| formula | space group | system | method | remark | result |
|---|---|---|---|---|---|
| a-Al₂O₃ with OH coverage of 7.2 nm⁻² | - | surface Al atom (bonded to 5 O, and to O of the adsorbate; 1.8 Å below the adsorbate-free surface's top heavy atom) beside intact adsorbed Hf(OMe)4, areal coverage of 0.90 per square nanometer | HSE06 ΔSCF on r2SCAN+rVV10 geometries | its lab check passed, but had no case like this; one small patch, and a learned potential made the glass; the surface is metastable, as it has a lower form; partly dissociated, with a bond stretched by over 18%; its calibration, in a metal, may not carry over; a bond of the surface opens | binding energy Eb of the aluminum 2p3/2 level with respect to the vacuum level of the surface without adsorbates (calibrated to one measured line) 79.72 eV |
| diamond-cubic germanium | #227 | O on a lattice site (OGe), q = -2, O relaxed into a vacancy–O_i-like complex, phonon–electron scattering omitted, n_def = 1 × 10^20 cm^-3 | HSE06 (partly with r2SCAN force constants) + T-matrix and Boltzmann transport | the same calculation in r2SCAN missed its lab check on dopants that give free carriers; rough, as its electronic state depends on the k-points; rough, as an atom is too loosely held to be harmonic; rough, as it relaxed to another structure than r2SCAN's; that move may be an artifact of one k-point | ⟨τph-def⁻¹⟩ at 0.5 THz 0.24 ns⁻¹; ⟨τph-def⁻¹⟩ at 1 THz 5.5 ns⁻¹; ⟨τph-def⁻¹⟩ at 1.5 THz 150 ns⁻¹; ⟨τph-def⁻¹⟩ at 2 THz 120 ns⁻¹; ⟨τph-def⁻¹⟩ at 3 THz 100 ns⁻¹; ⟨τph-def⁻¹⟩ at 4 THz 92 ns⁻¹ |
| V_N near the Si₃N₄/Si(111) interface | - | in a-Si₃N₄ 3.6 Å from interface 2, at a site bound to 3 Si, Fermi energy at the Si valence-band edge, against the isolated N₂ molecule | HISS | one site in one model; includes a wider rearrangement of the stack; its rebonding leaves an atom further out short of a bond; not converged with the cell's size; not checked against measurements | formation energy of the defect with charge q = +1 1.36 eV |
| gaseous SiF2ClBr⁺ | - | doublet, cation of: bromochlorodifluorosilane | ωB97X-D3(BJ) | - | Hirshfeld charge q(Si) 0.63 e; Hirshfeld charge per F atom -0.11 e; Hirshfeld charge q(Cl) 0.15 e; Hirshfeld charge q(Br) 0.44 e; Hirshfeld ρs(Si) 0.01; per-atom F Hirshfeld spin population 0.00 |